Simulation summary

r²SCAN+rVV10 predicts that Cs3Pa2S7 in Cmmm has a density of states at the Fermi level with spin-orbit coupling of 0.45 per eV per atom. r²SCAN+rVV10 gives La3GaI3 in I4132 a density of states at the Fermi level with spin-orbit coupling of 0.45 per eV per atom. DFT-r2SCAN gives the Mg-In-Sn compound Mg₃In₂Sn₃ in C2 a density of states at the Fermi level with spin-orbit coupling of 0.40 per eV per atom. r²SCAN+rVV10 gives As2 Ca4 Sb1 in I4̄2d a density of states at the Fermi level with spin-orbit coupling of 0.66 per eV per atom. DFT-r2SCAN predicts that the Sc-Au-Zn compound Sc₂AuZn in Pmmn has a density of states at the Fermi level with spin-orbit coupling of 0.32 per eV per atom. DFT-r2SCAN gives ZrTa5C5 in C2/m a density of states at the Fermi level with spin-orbit coupling of 0.27 per eV per atom and a cohesive energy with SOC of 8.12 eV atom⁻¹. DFT-r2SCAN gives La₂Pt₄In₃Si (lanthanum platinum indium silicide) in P4̄m2 a density of states at the Fermi level with spin-orbit coupling of 0.57 per eV per atom. DFT-r2SCAN gives the Ti-W-Fe compound Ti₆WFe₅ in Immm a density of states at the Fermi level with spin-orbit coupling of 0.71 per eV per atom and a cohesive energy with SOC of 4.99 eV atom⁻¹. DFT-r2SCAN predicts that Ti₅Ga₂Sb₂ (titanium gallium antimonide) in Cmce has a density of states at the Fermi level with spin-orbit coupling of 0.68 per eV per atom. DFT-r2SCAN predicts that the Hf-Ga-Al compound HfGa₂Al in I4̄m2 has a density of states at the Fermi level with spin-orbit coupling of 0.25 per eV per atom. DFT-r2SCAN gives bcc radium a density of states at the Fermi level with spin-orbit coupling of 1.01 per eV per atom. DFT-r2SCAN gives the Cr-Fe-Pt compound CrFe₅Pt₆ in Cmmm a density of states at the Fermi level with spin-orbit coupling of 0.62 per eV per atom and a cohesive energy with SOC of 5.12 eV atom⁻¹. DFT-r2SCAN gives Ni₅Ga₂Sb (nickel gallium antimonide) in I4/mmm a density of states at the Fermi level with spin-orbit coupling of 0.47 per eV per atom. DFT-r2SCAN predicts that ScHfAu in C2/m has a density of states at the Fermi level with spin-orbit coupling of 0.72 per eV per atom. DFT-r2SCAN predicts that AcRu₂Si₂ (actinium ruthenium silicide) in I4/mmm has a density of states at the Fermi level with spin-orbit coupling of 0.30 per eV per atom. r²SCAN+rVV10 gives the Ba-Sr-Ir compound BaSr₃Ir₂ in C2/m a density of states at the Fermi level with spin-orbit coupling of 0.66 per eV per atom.